According to r²SCAN-D4//ωB97X-D3(BJ), gaseous CrOBr2 (name: dibromooxochromium) (remark: not checked against measurements) has a vertical ionization energy of 9.69 eV, an adiabatic ionization energy of 9.63 eV, a vertical electron affinity of 2.26 eV, an adiabatic electron affinity of 2.69 eV and an anion vertical detachment energy of 2.97 eV.
According to ωB97M-V//ωB97X-D3(BJ), gaseous SbEt2 (name: diethylantimony) (remark: not checked against measurements) has a vertical ionization energy of 7.40 eV, an adiabatic ionization energy of 7.23 eV, a vertical electron affinity of 0.89 eV, an adiabatic electron affinity of 0.98 eV and an anion vertical detachment energy of 0.98 eV.
According to CCSD(T)//ωB97X-D3(BJ), gaseous MgCl(NMe2) (name: chloro(dimethylamido)magnesium) (remark: not checked against measurements) has a vertical ionization energy of 7.93 eV, an adiabatic ionization energy of 7.67 eV, a vertical electron affinity of 0.15 eV, an adiabatic electron affinity of 0.78 eV and an anion vertical detachment energy of 1.48 eV.
According to PBE0-D3(BJ)//ωB97X-D3(BJ), gaseous TiCl(OH)3 (name: chlorotrihydroxotitanium) (remark: not checked against measurements) has a vertical ionization energy of 10.84 eV, an adiabatic ionization energy of 10.34 eV, a vertical electron affinity of 0.12 eV, an adiabatic electron affinity of 1.08 eV and an anion vertical detachment energy of 1.88 eV.